Computed values

SiGe [No. 51] was studied in PBE, where its volume equals 22 Å³ per atom.
Ga2In3P5 [No. 119] (+1.2% uniaxial strain along [100]) was studied in PBE, where its unit-cell parameter c equals 28.84 Å, its density equals 4.372 g/cm^3, its avg. NN distance rNN equals 2.492 Å, its shortest P–X distance (X in the first shell) equals 2.424 Å, its longest center-to-vertex distance in the P coordination polyhedron equals 2.568 Å and its mean strain normal to the load axis equals -0.295 %.
VWTiN3 [No. 44] was studied in PET-OMat-S (machine-learned potential), where its minimum optical phonon frequency ω_min at the Γ point (imaginary modes negative) equals -176.9 cm⁻¹.
Within MEAM (force field), MnFe2Co2Ni7 [Amm2] (-3.6% biaxial strain in the (001) plane) is found to have a volume of 11 Å³ per atom.
Within r2SCAN, In4Al2P3Sb3 [Cm] (+3.6% uniaxial strain along [100]) is found to have a longest center-to-vertex distance in the P coordination polyhedron of 2.609 Å and a mean strain normal to the load axis of -0.948 %.
Within PET-MAD-S 1.6 (machine-learned potential), ScAg3F2Cl4 [No. 139] (remark: without LO-TO splitting) is found to have a maximum zone-center phonon frequency (no LO-TO splitting) of 582 cm⁻¹.
CoFeMn2 [No. 25] was studied in PBE (remark: doubtful), where its longest center-to-vertex distance in the Mn coordination polyhedron equals 2.516 Å.
AlBP2 [No. 164] (at 1 GPa) was studied in LDA, where its density of states within about 0.2 eV of the Fermi energy equals 0.294 states/eV per atom.
Within HSE06@PBE, a two-dimensional structure of MoW3S8 (+2% uniaxial strain in its plane, at right angles to a shortest lattice vector, other dimensions held) is found to have a valence band maximum below the vacuum level of 6.0 eV.
Within PET-OMat-S (machine-learned potential), AlTiIn4As5P [No. 8] is found to have a modulus of rigidity (Hill average) of 22.30 GPa, a Hill-averaged Young's modulus of 58.79 GPa, a Voigt-Reuss-Hill Poisson ratio ν_VRH of 0.318, a longitudinal wave velocity of the polycrystalline aggregate of 4.184 km/s, an isotropic aggregate VS of 2.162 km/s and a θD from the mean sound velocity of 239.4 K.
Within PBEsol, SnO2 [P42/nmc] is found to have a hole effective mass mh* harmonically averaged over directions of 1.048 m0.
Within LDA+SOC, α-Zr (remark: doubtful) is found to have an average band velocity magnitude at EF of 2.825 10⁵ m/s.
Within PBE+D3, LiBaBi [P-62m] (+2% uniaxial strain along [0001]) (remark: without LO-TO splitting) is found to have a maximum zone-center phonon frequency (no LO-TO splitting) of 252 cm⁻¹.
Within SevenNet-0 (machine-learned potential), Cu2NiRh2 [No. 71] is found to have a volume of 13 Å³ per atom.
Within PBE, L12 Pb3Na (remark: doubtful) is found to have an average band velocity magnitude at EF of 6.023 10⁵ m/s.
AlN [No. 225] was studied in PBE, where its hole effective mass mh* harmonically averaged over directions equals 0.646 m0.